DFT results

| Formula | System | Functional | Remark | Result |
|---|---|---|---|---|
| bare Ag(111) surface | ordered monolayer of the alcohol C4H10O (R-OH → RO* + ½ H2, R = butyl) | r²SCAN+rVV10 on rev-vdW-DF2 geometries | this kind of calculation missed its lab check | packing density with the lowest energy per molecule (out of 3.97, 4.63 and 5.56) 4.63 molecules/nm² |
| p(2×2)-reconstructed Si(100) (initially bare, buckled dimers) after an uptake of 13.5 F atoms nm⁻² | one impact of a neutral 35 eV Ar atom, incident along the normal, on a line that passes 0.72 Å from F 1.0 Å above the top and 1.81 Å from Si 0.2 Å below the top, slab at 0 K | r²SCAN molecular dynamics | one trajectory, not a mean | kinetic energy of the atoms that stay (at the run's end, after 473 fs) 8.76 eV; gain in potential energy (at the run's end, after 473 fs) 14.12 eV; energy carried off by the damping that stands for the surrounding solid (at the run's end, after 473 fs) 10.42 eV |
| Cl_O in amorphous In-Ga-Zn-O (In:Ga:Zn = 1:4:1) | Fermi level at the conduction band minimum, against ½Cl2 and ½O2 | r2SCAN meta-GGA | a learned potential made the glass; not checked against measurements | standard deviation over sites of the formation energy (charge +1) 0.49 eV |
| a-Ga-Zn-O (cation ratio Ga:Zn = 1:1) | Zn atom (bonded to 4 O; 3.71 Å from the defect) at an O vacancy with one H 2.2 Å away (charge -1; as H on metal; the missing O was bonded to 1 Ga and 3 Zn; the metals nearest to the vacant site are Zn at 1.5 Å, Zn at 1.9 Å, Zn at 2.1 Å, Ga at 2.3 Å and Ga at 3.4 Å) | r2SCAN meta-GGA | not checked against measurements; a learned potential made the glass; the structure isn't a minimum in HSE06; metals trap two of the electrons; without the cell's charged background, about 0.2 eV higher per unit of positive charge; with the core hole its sign may differ | initial-state Zn 1s binding-energy shift (relative to its element's mean in the defect-free film) 0.13 eV; initial-state Zn 1s binding-energy shift (relative to the same atom without the defect) -0.07 eV |